First-principles data

When ZrMoZn$_4$ in F$\bar{4}$3m, no. 216 is calculated with LAK, the calculated E$_{gap}$ is 0.00 eV.

When Mg$_2$Si$_2$Bi$_3$Sb in C2, no. 5 is calculated with SevenNet-l3i5 (machine-learned potential), the bulk modulus K is 39 GPa.

When AgMg3Zn2 in Amm2 is calculated with vdW-DF3-opt2, the calculated E$_{gap}$ is 0.00 eV.

When Rb2CuAgZn2Se4 in C2/m (-2.4% uniaxial strain along [100]) is calculated with DFT-LDA, the calculated E$_{gap}$ is 1.44 eV.

We ran PET-MAD-S 1.6+D3(BJ) (machine-learned potential) on BeZnPb$_2$N$_4$ in I$\bar{4}$, no. 82 and found that its lowest q = 0 optical phonon frequency ν$_{opt}$ (minus sign if imaginary) is 104.5 cm^-1.

We ran DFT-LDA on CuAl$_3$As$_2$S$_2$ in P$\bar{4}$m2, no. 115 and found that its E$_{form}$ is -0.67 eV/atom.

We ran r2SCAN meta-GGA on ordered Ga$_{0.25}$Al$_{0.75}$N in C2/m, no. 12 (-3% isotropic strain within the (001) plane) and found that its d$_{max}$ from N to its first coordination shell is 2.110 Å and its lattice strain perpendicular to the (001) planes is 1.944 %.

When TaMoN2 in P-6 is calculated with PET-OMat-S (machine-learned potential), the bulk modulus K is 323 GPa.

When ordered SnGe$_{1.5}$Si$_{0.5}$N$_4$ in R3m, no. 160 (+1.5% uniaxial deformation along [0001]) is calculated with r2SCAN meta-GGA, the ΔE vs. the undeformed cell is 3.045 meV per atom and the uniaxial stress (tension positive) is 5.881 GPa.

We ran r2SCAN meta-GGA on Mg$_2$Si in Fm$\bar{3}$m, no. 225 (+3% isotropic strain within the (110) plane) and found that its lowest q = 0 optical phonon frequency ν$_{opt}$ (minus sign if imaginary) is 236.8 cm^-1.

We ran MACE-MPA-0 (machine-learned potential) on IrPt$_3$Si$_8$ in Pm$\bar{3}$m, no. 221 and found that its Hill-averaged shear modulus G$_H$ is 30.55 GPa, its Hill Young's modulus E$_H$ is 86.07 GPa, its elastic stiffness constant C$_{11}$ is 208.9 GPa, its elastic stiffness constant C$_{12}$ is 131.1 GPa, its elastic stiffness constant C$_{44}$ is 25.97 GPa and its Poisson's ratio from the Hill-averaged bulk and shear moduli is 0.409.

When In$_4$NP$_2$As in P3m1, no. 156 is calculated with DFT (PBEsol), the V/N is 23.4 A^3/atom.

When ScHfTaO$_6$ in P4$_2$nm, no. 102 (+1.5% uniaxial deformation along [100]) is calculated with DFT (PBEsol) (remark: without LO-TO splitting), the top zone-centre optical mode is 817 cm^-1.

We ran RPA@r2SCAN on HgCd$_2$SSe$_2$ in P3m1, no. 156 and found that its E$_{form}$ is -0.59 eV/atom.

When AgCu$_2$Sn$_2$ in P$\bar{6}$m2, no. 187 is calculated with rVV10, the DOS near E$_F$ (about ±0.2 eV) is 0.388 states/eV per atom.

When Mg$_2$YFe$_2$ in I4/mmm, no. 139 is calculated with HSE06 hybrid DFT (remark: doubtful: the run may have ended in a false, metastable or unconverged electronic or spin state), the lowest q = 0 optical phonon frequency ν$_{opt}$ (minus sign if imaginary) is -349.2 cm^-1.

When ZrSn$_2$CuN in P4/mmm, no. 123 is calculated with DFT (PBEsol), the elastic stiffness constant C$_{11}$ is 130.7 GPa, the elastic stiffness constant C$_{12}$ is 71.96 GPa, the elastic stiffness constant C$_{13}$ is 49.11 GPa, the elastic stiffness constant C$_{33}$ is 332.5 GPa and the elastic stiffness constant C$_{44}$ is -10.10 GPa.

When Ba$_2$PtO$_4$ in Pbam, no. 55 is calculated with SevenNet-l3i5 (machine-learned potential), the V/N is 17.3 A^3/atom.

We ran DFT-LDA on RuPt2AuAl2 in P-4m2 and found that its DOS near E$_F$ (about ±0.2 eV) is 0.678 states/eV per atom.

We ran HSE06 hybrid DFT on Hg$_2$Sn$_2$Bi$_3$As in C2, no. 5 and found that its calculated E$_{gap}$ is 0.00 eV.

We ran DFT (PBEsol) on ZnCd3P8 in P1 and found that its CBM effective mass is 0.48 m_0.

We ran SCAN+rVV10 on LiZrRuAs in F$\bar{4}$3m, no. 216 and found that its CBM effective mass is 0.29 m_0.

When La$_6$FeRuBi$_2$ in R3m, no. 160 is calculated with PET-OMat-S (machine-learned potential), the V/N is 31.3 A^3/atom.

When Cd$_2$HgBe$_2$Se$_5$ in R3m, no. 160 is calculated with r2SCAN meta-GGA, the V/N is 24.1 A^3/atom.

When Hf3VN4 in Pmmm (on the lattice of Hf3TiN4) is calculated with BLYP, the calculated E$_{gap}$ is 0.00 eV.

We ran DFT (PBEsol) on ordered Ta$_2$CSi$_{0.5}$Ge$_{0.5}$ in P$\bar{6}$m2, no. 187 (remark: without LO-TO splitting) and found that its top zone-centre optical mode is 652 cm^-1.

When SrVF6 in R-3m (+2% biaxial strain in the (11-20) plane, other dimensions held) is calculated with DFT (PBEsol), the total magnetic moment per atom is 0.12 μB/atom.

We ran MACE-MPA-0 (machine-learned potential) on Ni$_3$Au$_3$Ag$_2$ in Fmm2, no. 42 and found that its bulk modulus K is 127 GPa.

We ran vdW-DF2 on TaNbW2Mo8 in P-1 and found that its DOS near E$_F$ (about ±0.4 eV) is 0.569 states/eV per atom and its ΔH$_{mix}$ relative to NbWMo$_4$ (C2/m) and TaWMo$_4$ (C2/m) is 0.028 meV per atom.

We ran DFT (PBEsol) on ordered SrZr$_{0.5}$Ti$_{0.5}$O$_3$ in C2/m, no. 12 (-1.6% isotropic strain within the (001) plane) and found that its low-frequency dielectric constant is 62.0.

When WMoRuPt in Pmmm, no. 47 is calculated with r2SCAN meta-GGA, the E$_{form}$ is -0.18 eV/atom.

We ran DFT (PBEsol) on ordered SrBr$_{0.25}$Cl$_{1.75}$ in Pm, no. 6 and found that its low-frequency dielectric constant is 6.1.